Calculated properties

## BiZn₄TeSBr (I4̄m2, No. 119)
rVV10 results
formation energy: -0.26 eV per atom